Mo2VTe6 in C2/m by r2SCAN+rVV10 → resistivity times mean free path along worst axis 190 ×10⁻¹⁶ Ω m²